Computed values

Formula; Symmetry; Case; Method; Result
tetragonal Sr2ZrGeO6; I4/m, tetragonal; -; DFT-r2SCAN; volume per atom 12 Å^3/atom
tetragonal MgPd5Te; P4/mmm, tetragonal; -; DFT-PBEsol; "theoretical density 9.79 g/cm^3; E_compound − E_competing phases -35 meV atom⁻¹; DOS at the Fermi level 0.26 per eV per atom"
tetragonal Ba4La2Cu5TaO14; P4/mbm, tetragonal; (100) slab; DFT-PBEsol; surface formation energy 1.1 J/m^2
triclinic CaPbBi2Mn4Al2O16; P1, triclinic; -; r²SCAN+U+rVV10; "theoretical density 6.31 g/cm^3; E_compound − E_competing phases 26 meV atom⁻¹"
monoclinic Mo6Re; C2/m, monoclinic; -; DFT-r2SCAN; volume per atom 16 Å^3/atom
β-manganese dioxide; -; -; r²SCAN+U; "shear modulus G 119 GPa; E-modulus 308 GPa"
rhombohedral Ti3WC4; R-3m, rhombohedral; (10-14) slab; DFT-r2SCAN; vacuum work function 4.1 eV
tetragonal RbGe4Nb16Te16; P4/m, tetragonal; -; r²SCAN+rVV10; volume per atom 29 Å^3/atom